DFT results

When the (11-20) surface of SrPdTe (P-6m2) (4.6 Å film) is calculated with r2SCAN+SOC (remark: doubtful: it includes the strain energy of another functional's geometry), the γ_surf is 0.66 J m-2.

We ran DFT-r2SCAN on a (11-20) slab of CoLa6Rh (R-3) (10.1 Å thick layer) and found that its γ_surf is 0.79 J m-2.

We ran r2SCAN+SOC on a (0 1 0) slab of Mo3Ti (Cmmm) (9.0 Å thick layer) and found that its γ_surf is 2.74 J m-2.

When a (1 1 0) slab of Ca2O8Ru3 (C2/m) (9.9 Å thick layer) is calculated with DFT-r2SCAN, the γ_surf is 1.11 J m-2.

We ran DFT-HSE06 on a (0 1 0) slab of FeGaPt3 (C2/c) (7.2 Å thick layer) (remark: doubtful: it includes the strain energy of another functional's geometry) and found that its γ_surf is 1.90 J m-2.

When a (1 1 0) slab of Co4Ni3 (Immm) (4.0 Å thick layer) is calculated with PET-OMat-S (machine-learned potential), the γ_surf is 1.99 J m-2.

When a (10-11) slab of strontium oxide (SrO) (P63/mmc) (6.0 Å thick layer) is calculated with PET-OMAD-S (machine-learned potential), the γ_surf is 1.01 J m-2.

We ran PET-OMAD-S (machine-learned potential) on a (1 1 0) slab of chalcopyrite copper gallium telluride (8.5 Å thick layer) and found that its γ_surf is 0.36 J m-2.

We ran SevenNet-0+D3(BJ) (machine-learned potential) on a (0 1 0) slab of Cd2Cs2OSe2 (C2/m) (6.5 Å thick layer) and found that its γ_surf is 0.39 J m-2.

We ran PET-MAD-S 1.6 (machine-learned potential) on the (010) surface of Pd3As2 (Ibam) (15.4 Å film) and found that its γ_surf is 0.69 J m-2.

We ran MACE-MPA-0 (machine-learned potential) on a (0 0 1) slab of Nb2Sn (I4/mmm) (13.6 Å thick layer) and found that its γ_surf is 2.75 J m-2.

When the (110) surface of AuAgIn (I4mm) (10.1 Å film) is calculated with SevenNet-l3i5 (machine-learned potential), the γ_surf is 0.36 J m-2.